First-principles data

When P<sub>Si</sub>–C<sub>N</sub> in beta-trisilicon tetranitride (space group P6<sub>3</sub>/m) is calculated with DFT-r2SCAN, the lowest energy found at a separation of 3.11 Å relative to the nearest-neighbor pair (charge state 0) is 1.06 eV, the lowest energy found at a separation of 3.3 Å relative to the nearest-neighbor pair (charge state 0) is 1.01 eV, the lowest energy found at a separation of 3.38 Å relative to the nearest-neighbor pair (charge state 0) is 0.99 eV and the lowest energy found at a separation of 3.58 Å relative to the nearest-neighbor pair (charge state 0) is 1.02 eV.
We ran DFT-r2SCAN on Sr<sub>Hf</sub>–N<sub>O</sub> in monoclinic hafnium dioxide and found that its lowest energy found at a separation of 4.6 Å relative to the nearest-neighbor pair (charge state -3) is -0.40 eV and its lowest energy found at a separation of 4.92 Å relative to the nearest-neighbor pair (charge state -3) is -0.50 eV.